First-principles data

B32 LiGa by RPBE (remark: doubtful) → average DOS within approximately ±0.2 eV of the Fermi level 0.143 states/eV per atom
MgZr2O5 (Cmcm), at 5 gigapascals by BLYP → computed smallest direct gap 4.478 eV